We ran PBE0 on Ba2TaVO6 (space group I4/mmm, #139) and found that its max. atomic moment is 1.52 μ_B, its spontaneous magnetization is 0.00 T and its energy of the lowest non-ferromagnetic order relative to the ferromagnetic state is -21 meV per magnetic atom.
We ran r²SCAN on Mn2Ni3Ga (space group I4/mmm) and found that its max. atomic moment is 3.76 μ_B, its spontaneous magnetization is 1.52 T, its magnitude of the spin polarisation P at the Fermi energy is 13 % and its energy of the lowest non-ferromagnetic order relative to the ferromagnetic state is 19 meV per magnetic atom.